Compound & System & Method & Remark & Piezoelectric coefficient d33 [pm/V] & Piezoelectric coefficient d31 [pm/V] & Piezoelectric coefficient d32 [pm/V] & Piezoelectric coefficient d15 [pm/V] & Piezoelectric coefficient d24 [pm/V] & Thin-film piezoelectric coefficient d33,f along c, substrate-clamped [pm/V] \\
\hline
polar orthorhombic Pca2_1 phase of HfO₂ with 12.5% of its cations replaced by Al clustered on neighbouring sites and 3.12% of its O sites vacant for charge compensation & σ = 0, Hf₂₈Al₄O₆₂ simulation cell, monodomain, direction 1 = longest axis, direction 3 = +P defined from the fluorite structure & DFT-r2SCAN & not checked against measurements & -2.6 & -4.7 & -0.4 & -4.5 & 5.1 & -3.80 \\
gallium- and scandium-doped Pca2_1 ZrO₂ with the two dopants on 3.12% and 3.12% of the cation sites respectively and 1.56% of the O sites vacant for charge compensation & σ = 0, Zr₃₀GaScO₆₃ SQS (one configuration), monodomain, direction 1 = longest axis, direction 3 = +P defined from the fluorite structure & DFT-PBEsol & not checked against measurements & -1.9 & -2.0 & -3.1 & -3.1 & 11.4 & -3.59 \\